Calculated properties

[DFT-LDA] Sn2TeSe (P4/mmm) (remark: doubtful: the cell and its end members may not have kept one structure): mixing energy relative to SnTe and SnSe in the Fm-3m structure = 30.25 meV per atom